DFT results

3C-SiC (F-43m), O on C's site next to a vacancy of Si, 3C polytype, charge -1, spin 1/2, about Cs symmetry, nucleus: C with 4 Si at 1.88 to 1.91 Å, 2.93 Å from the atom with the most spin by hybrid DFT (HSE06) → isotropic ¹³C hyperfine coupling a 15.7 MHz, axial ¹³C hyperfine coupling b (A∥ = a + 2b) 3.40 MHz, net spin on the atom (in its Voronoi cell) 0.031 electrons, net s spin on the atom (in its PAW sphere) 0.003 electrons, net p spin on the atom (in its PAW sphere) 0.017 electrons